Meep, on PBEsol predicts that La2Cu2Tl in Cmmm (gap: HSE06, wavelength: 248, period: 100, width: 30, height: 150) has an extinction ratio of the wire grid at 248 nm of 20.6 dB and a pass-axis transmittance of the wire grid at 248 nm of 45 %.
HSE06 predicts that tondiite Cu3Mg(OH)6Cl2 (temperature: 300) (remark: without scattering by spins) has a κ_L along the highest-κ_L direction (BTE, HSE06, 300 K) of 7.38 W m⁻¹ K⁻¹, a mean lattice contribution to the thermal conductivity at 300 K with all elements monoisotopic (Boltzmann equation, HSE06) of 6.43 W m⁻¹ K⁻¹, an aa component of the lattice thermal conductivity tensor at 300 K (phonon Boltzmann equation, DFT-HSE06) of 5.80 W m⁻¹ K⁻¹, a lattice thermal conductivity κ_b at 300 K from HSE06 BTE calculations of 5.80 W m⁻¹ K⁻¹ and a lattice part of the thermal conductivity parallel to c at 300 K (Boltzmann transport theory, HSE06 hybrid DFT) of 7.38 W m⁻¹ K⁻¹.